When NaDySSe in R3m, No. 160 is calculated with SevenNet-0 (machine-learned potential), the elastic stiffness c44 is 17.04 GPa, the Poisson's ratio from the Hill-averaged bulk and shear moduli is 0.269, the speed of sound (longitudinal, polycrystalline) is 3.752 km s⁻¹, the vt (polycrystal) is 2.108 km s⁻¹ and the Debye temperature from elastic constants is 240.5 K.

When ErPdSb in F-43m is calculated with r²SCAN, the volume is 23.4 Å^3/atom.

When Sr2ZnH6 in P-3m1, No. 164 is calculated with GGA-PBEsol, the ρ is 4.126 g/cc, the average nearest-neighbor distance is 1.986 Å, the a-axis lattice constant is 5.217 Å, the lattice parameter c is 4.212 Å and the mean distance between the zinc site and the 6 closest atoms is 1.829 Å.

When CuVAl in I4mm, No. 107 is calculated with TM, the density of states within about 0.2 eV of the Fermi energy is 0.535 states/eV per atom and the average vF is 3.354 10⁵ m/s.